Task: estimate the SG4 result for the (010) surface of CoPS in P2₁/c, no. 14 (10.7 Å film).
Answer: ionization energy 4.89 eV

Q: What does DFT-r2SCAN give for the (110) surface of B2 ScZn (4.7 Å film)?
A: The density of states within about 0.2 eV of the Fermi level is 1.494 states/eV per atom.

Q: What does DFT-r2SCAN give for a sheet of ordered Sn₀.₅Ge₀.₅Te in Pmc2₁, no. 26 (3 layers) (remark: doubtful)?
A: The ionization energy is 3.77 eV.

Q: What does DFT-PBEsol give for a neutral sodium monovacancy (VNa) (site 2 of 2) in Na₂ScAgCl₆ in R3, no. 146 (30-atom cell)?
A: The net spin moment of the cell is 1 μB and the largest spin moment on one atom is 0.228 μB.

Q: What does DFT-HSE06 give for the (101) surface of LiBiF₄ in I4₁/a, no. 88 (9.6 Å film)?
A: The electron affinity is 1.42 eV.

Q: What does DFT-r2SCAN give for Cd substituting for Si in Si in Ia-3 (1 in 64)?
A: The lattice constant a is 6.656 Å, the mean distance from the doped site to its 4 nearest neighbours is 2.616 Å and the change in volume per atom is 0.418 %.

Q: What does DFT-r2SCAN give for a neutral titanium monovacancy (VTi) (site 2 of 3) in Ti₅Ru₄Pd in P4/mmm, no. 123 (40-atom cell)?
A: The mean outward shift of the defect site's first shell of neighbours is 0.013 Å and the largest shift of a host atom is 0.156 Å.

Q: What does DFT-HSE06 give for a substitutional gallium impurity at the silicon site (GaSi) (next to 5 Ni, 2 Pd and 2 Pt) in PtPd₂Ni₅Si₄ in Pm, no. 6 (1 in 8)?
A: The density of states within about 0.4 eV of the Fermi level is 0.174 states/eV per atom.

Q: What does PBEsol+D3 give for the (110) surface of La₃AuS₆ in P1̄, no. 2 (14.2 Å film)?
A: The theoretical band gap is 0.61 eV.

Task: estimate the SevenNet-0 (machine-learned potential) result for CoAuSn4 in R-3m.
Answer: energy of formation -0.15 eV/atom

Q: What does PBEsol+DMFT give for ScMnGe in P-62m?
A: The largest lasting moment of a d shell in the paramagnet is 2.426 μB and the largest instantaneous moment of a d shell is 2.926 μB.

Q: What does HISS give for the (110) surface of MgZrPdZn in F4̄3m, no. 216 (13.7 Å film)?
A: The work function is 3.93 eV.

Q: What does r²SCAN+D3(BJ) give for the (110) surface of fergusonite LuNbO₄ (9.3 Å film)?
A: The electron affinity is 1.79 eV.

Task: estimate the DFT-HSE06 result for ScZrCo₂ in Fm3̄m, no. 225 (remark: doubtful).
Answer: density of states within about 0.4 eV of the Fermi level 0.370 states/eV per atom and largest spin moment on one atom 1.576 μB

Q: What does DFT-HSE06 give for CuCd₂GaSe₄ in Fmm2, no. 42?
A: The theoretical band gap is 1.34 eV.

Task: estimate the DFT-r2SCAN result for the (110) surface of Pt₄Ni in I4/m, no. 87 (4.3 Å film).
Answer: surface energy 2.27 J/m2